Simulation summary

| formula | symmetry | method | result |
|---|---|---|---|
| RuAsP | Pmn21 | r2SCAN meta-GGA | electronic dielectric constant 18.8; ε_ion 11.4; refraction index 4.34; optical birefringence 0.585; reflectance R (hν < Eg) 0.391; electronic polarizability volume 9.62 Å³ per formula unit |
| BaSr3Sb2O | I4mm | HSE06 hybrid DFT | electronic dielectric constant 7.15; refraction index 2.67; optical birefringence 0.096; reflectance R (hν < Eg) 0.208; electronic polarizability volume 35.5 Å³ per formula unit |